{"compound": "CsBaAs", "space_group": "F-43m, cubic", "system": "(1 1 0) facet", "method": "r²SCAN", "VBM depth below vacuum [eV]": 2.42}